Calculated properties

Formula, Symmetry, Case, Theory, Remark, Fault energy per unit area [mJ/m²]
Cu3Pd, Pm-3m, "superlattice extrinsic stacking fault on (111), with a shift of 1/3[-1-12] on each of two neighbouring planes", RPBE on r2SCAN geometries, the same calculation in r2SCAN missed its lab check, 17.5
hexagonal ZnO, P6_3mc, "I1 stacking fault on (0001), ε⊥ = +3% (tension positive), energies as enthalpies at the resulting constant normal stress", HSE06 on r2SCAN geometries, not checked against measurements, 31.9
cubic ZnS, F-43m, "(111) coherent twin boundary, rotation twin, electron density of 10×10²⁰ /cm³ in the conduction band", LDA on r2SCAN geometries, not checked against measurements, 12.1
cubic ZnSe, F-43m, "APB on (110), laterally shifted from the ideal geometry, n = 2×10²⁰ cm⁻³", HSE06 on r2SCAN geometries, not checked against measurements; the cell has little or no gap, 1941